[r2SCAN+rVV10] Ti4CO2 (C2/m): energy of formation = -1.9 eV per atom
[r2SCAN+U] CsLaFe12O20 (F23, #196): energy of formation = -1.7 eV per atom
[r2SCAN+rVV10] Sn2NbTe6 (P6_3/mmc, #194): energy of formation = -0.2 eV per atom
[r2SCAN] D019 WCo3 (P6_3/mmc, #194), no spin: energy of formation = 0.1 eV per atom
[r2SCAN+rVV10] D03 tricopper antimonide, no spin: energy of formation = 0.2 eV per atom [measured: Cu3Sb (phase not stated): formation enthalpy = -2.5 kcal/mol (298 K)]
[r2SCAN+rVV10] YPtTiTe5 (P2_1/m, #11): energy of formation = -0.9 eV per atom
[r2SCAN] Ca3MoO5 (P3, #143): energy of formation = -2.8 eV per atom
[r2SCAN] Si8C7ONH (R3m, #160): energy of formation = -0.6 eV per atom
[r2SCAN] Ca3Sb (I4/mmm, #139): energy of formation = -0.7 eV per atom
[r2SCAN+rVV10] WBi (P3m1, #156): energy of formation = 0.1 eV per atom
[r2SCAN] Sc3GaO4 (P2_1/m, #11): energy of formation = -3.0 eV per atom
[r2SCAN] Mg2TcO4 (Imm2, #44): energy of formation = -2.4 eV per atom
[r2SCAN] Au7Sn2C (P-1): energy of formation = 0.0 eV per atom
[r2SCAN] LuB3O6 (Pca21): energy of formation = -2.9 eV per atom
[r2SCAN] YCu3O6 (P6_3mc, #186): energy of formation = -1.4 eV per atom
[r2SCAN] K4FeTe3 (Cc, #9): energy of formation = -1.0 eV per atom
[r2SCAN] CoSn2Si2 (Pmmn, #59): energy of formation = -0.1 eV per atom
[r2SCAN] CoNi2Ge2 (Pbcm, #57): energy of formation = -0.2 eV per atom
[r2SCAN+rVV10] Bi2GaSnTe6 (P21/m): energy of formation = -0.3 eV per atom
[r2SCAN] Ag2Mg2SiO5 (Ibam, #72): energy of formation = -2.1 eV per atom
[r2SCAN+rVV10] NiCo3S4 (Cm, #8): energy of formation = -0.4 eV per atom
[r2SCAN+rVV10] Mo3CoP4 (Pnnm, #58): energy of formation = -0.6 eV per atom
[r2SCAN] CaZr5C3 (Cm, #8): energy of formation = -0.5 eV per atom
[r2SCAN+U] Ca4NiO5 (C2/m): energy of formation = -2.8 eV per atom
[r2SCAN] Sr4Fe6PoO12Te (I4mm, #107): energy of formation = -2.0 eV per atom
[r2SCAN] Ba3Mn4Cd2As4 (I4/mmm, #139): energy of formation = -0.8 eV per atom
[r2SCAN] Sc5Hf5Si6 (Amm2, #38): energy of formation = -0.8 eV per atom
[r2SCAN] TiCr2In (P4/nmm, #129): energy of formation = 0.0 eV per atom
[r2SCAN] YCo (Pnma, #62): energy of formation = -0.1 eV per atom
[r2SCAN] ScRhCu2 (P2/m, #10): energy of formation = -0.5 eV per atom
[r2SCAN] HfZr2C (Fddd): energy of formation = -0.4 eV per atom
[r2SCAN+rVV10] InSiPS2 (P2_12_12, #18): energy of formation = -0.5 eV per atom